First-principles data

compound; symmetry; system; functional; remark; anisotropic component (A∥ − A_iso)/2 of the ⁹¹Zr hyperfine tensor [MHz]
monoclinic ZrO2; -; Mg-on-Zr substitution, charge -1, spin 1/2, about C1 symmetry, nucleus: Zr with 7 O at 2.03 to 2.25 Å, 2.2 Å from the atom with the most spin; DD-PBE0 on HSE06 geometries; "this charge is never the stable one; the isotropic part lacks core polarization"; 0.64
ordered Hf0.5Zr0.5O2; Pc; N interstitial, polar orthorhombic phase, Hf and Zr in alternate (001) planes, charge +2, spin 1/2, about C1 symmetry, nucleus: Zr with 6 O at 2.06 to 2.25 Å and 1 N at 2.16 Å, 2.16 Å from the atom with the most spin; r2SCAN on HSE06 geometries; "the isotropic part lacks core polarization; in a test radical the isotropic part was over 25% off the all-electron value"; -0.46
ZrSiO4; I41/amd; vacancy of Si, charge -1, spin 1/2, about C1 symmetry, nucleus: Zr with 8 O at 2.10 to 2.28 Å, 3.1 Å from the atom with the most spin; PBEsol on HSE06 geometries; "the state is in doubt; the isotropic part lacks core polarization"; -0.73